Within optB88-vdW//rev-vdW-DF2, SiH2CH3 adsorbed on Si-terminated CoSi2(111) precovered with 2.7 Me-amd per nm² (1.49 nm² cell, Me-amd: N,N'-dimethylacetamidinate) (remark: the same calculation in rev-vdW-DF2 missed its lab check on clean surfaces; an adsorbed state may be short-lived; the layer has a lower arrangement that the search missed; the clean surface's cell may differ in width) is found to have a coverage-induced change in adsorption energy from the clean surface (positive if weaker) of -0.19 eV.
Within HSE06-D3(BJ)//r2SCAN+rVV10, a neutral Si atom on C's site in clean diamond(001)-2×1 (1.01 nm² cell) (remark: r2SCAN+rVV10 missed its lab check; includes a rearrangement of the surface; its electronic state is in doubt) is found to have a segregation energy to the first (top) atomic layer from the 9th (negative = energetically favored) of -3.03 eV and a third-layer segregation energy under a dimer row, referenced to the ninth layer, negative if favourable of -1.39 eV.
Ar trapped at a vacancy of Ta in TaC (Fm-3m) (Ar next to 6 C and 12 Ta, including the vacancy's formation, Ar taken from Ar gas, removed Ta referred to the pure element) was studied in r2SCAN+rVV10 on rescaled r2SCAN geometries (remark: not checked against measurements), where its solution energy without ZPE correction equals 11.45 eV and its ΔE_sol (with r2SCAN ZPE correction) equals 11.51 eV.
Within optB88-vdW//rev-vdW-DF2, MoCl4* dissociation to MoCl3* + Cl* over Si-precovered, Si-terminated tetragonal MoSi2(112) (16.9 adatoms/nm²) (in-plane cell area 1.24 nm²) (remark: the same calculation in rev-vdW-DF2 missed its lab check on clean surfaces' barriers; the layer has a lower arrangement that the search missed; the surface itself rearranges; counts from the reactant's rearranged layer; the barrier may be too low, as DFT didn't follow the whole path) is found to have a saddle-point energy with respect to the gaseous reactant of -2.70 eV.
The reaction Zr(NMe2)4 → Zr(NMe2)3* + NMe2* (dissociative adsorption) on bare TiN(100) (1.16 nm² cell) was studied in r2SCAN+rVV10 (remark: crowded by its periodic images; its electronic state is in doubt), where its d(Zr–N) at the TS (bond cleaved) equals 3.41 Å and its lower-bound estimate of the transition structure's imaginary frequency equals 160 cm-1.
a ferroelectric Pca2_1 ZrO2(001) film sandwiched between W(110) electrodes under short-circuit conditions (8 cation planes thick, bcc W strained to fit the film, abrupt single-domain model, polarization counted from cubic fluorite, with 1/2 H added for each outermost cation at its top interface) was studied in RPBE on r2SCAN+rVV10 geometries (remark: not checked against measurements), where its Δ[(φn,top + φn,bottom)/2] between polarization states (up − down) equals -0.08 eV and its ΔE (Pup state minus P_down state) equals -0.10 J/m2.
The reaction Ca* + 2 F* + CO(g) → Ca vacancy + CaF2(CO)(g) at a top Ca atom (originally bonded to 7 F) on (111) CaF2 surface (surface area of 1.52 nm² per cell) was studied in r2SCAN+rVV10 (remark: not checked against measurements), where its overall reaction energy per removed atom equals 6.16 eV.
The band of the antisymmetric C-H stretch of CH3 bonded to C (4 modes per cell) at the reacting site after the step ZnEt2 → ZnEt* + Et* on clean Ir(111) (in-plane cell area of 1.0 nm²) was studied in r2SCAN+rVV10 (remark: noisy force constants; the product may have lower forms), where its longitudinal interatomic force constant (Cartesian IFC) of the bond equals 28.6 eV/Å².
Within HSE06, a regular Si-Si bond with added H and OH near the interface of Si4O5N2 on Si(001) (z = 0.1 Å into amorphous Si4O5N2, with z = 0 at interface 2) (remark: one site in one model; a metastable level; a lower structure may be missing; its depth differs with its charge; this method missed its lab check) is found to have an ε(+2/+1) − E_VBM, Si of 0.09 eV.
Within RPBE//r2SCAN+rVV10, the reaction Al(acac)* + F* + Sn(acac)2(g) → Al(acac)2* + SnF(acac)(g) at a top Al atom (originally bonded to 6 F) on α-AlF3(01-12) at its sixfold-coordinated site (surface area of 1.92 nm² per cell) (remark: not checked against measurements; a state may be metastable) is found to have a ΔE_rxn for the ligand-uptake step of 1.09 eV.
Within PBEsol on r2SCAN geometries, vacancy-mediated Ga diffusion in Mo3Al (Pm-3n) (starting from Ga_Mo + V_Mo, lowest-energy pair with Ga moved to the Al site) (remark: not checked against measurements; the host rearranges differently round the pair and the lone vacancy) is found to have a binding energy of the solute–vacancy pair (positive values mean binding) of 1.14 eV.
Randomly placed interstitial B atoms in Co (P63/mmc) (12.0 per 100 lattice sites, begun with parallel moments) was studied in PBEsol (remark: from only two cells; many defects may have changed form on relaxing; a cell changed shape, which a film might not allow), where its g(EF), electronic density of states per atom at the Fermi level equals 0.93 states/(eV atom).
A Sb substitutional on La in hexagonal La2O3 (spin-polarized, total moment 0 μB at charge state 0 and 1 μB at charge state -1) was studied in HSE06 (remark: one charge is never the lowest (negative U); such energies were too low in their lab check), where its vertical optical ionization energy, electron to the conduction band, initial charge state -1 equals 2.71 eV.
Within LAK on r2SCAN geometries, a Zn atom (bonded to 4 O at 1.99 to 2.10 Å) in amorphous In-Zn-O with In:Zn = 1:2 (quenched structure 4, no defects) (remark: such values missed their lab check; a learned potential made the glass) is found to have a nuclear quadrupole coupling constant C_Q of ⁶⁷Zn of 21.3 MHz.
Within r2SCAN, an O atom (neighbours Zn at 1.96 Å (which has 4 O), Zn at 1.99 Å (3 O), Zn at 2.05 Å (4 O), In at 2.08 Å (6 O); 2.52 Å from the defect) at an O vacancy with one H 2.1 Å away (charge -1; as H on metal; the missing O was bonded to 2 Ga and 1 Zn; the metals nearest to the vacant site are Ga at 1.4 Å, Ga at 1.4 Å, Zn at 2.1 Å, In at 3.1 Å and Zn at 3.1 Å) in amorphous In-Ga-Zn-O (In:Ga:Zn = 1:1:2) (remark: such values missed their lab check; a learned potential made the glass; metals trap two of the electrons, and in HSE06 such forms are almost never as stable as charge +1) is found to have an oxygen-17 quadrupolar coupling C_Q of -3.39 MHz and an asymmetry parameter of the nuclear quadrupole interaction of 0.21.
the gas-phase silylation reaction GeH4 + Si2Cl6 → GeH3SiCl3 + SiHCl3 was studied in PBE0-D3(BJ)//ωB97X-D3(BJ) (remark: not checked against measurements), where its reaction enthalpy ΔHr (298 K) equals -13.9 kJ mol⁻¹.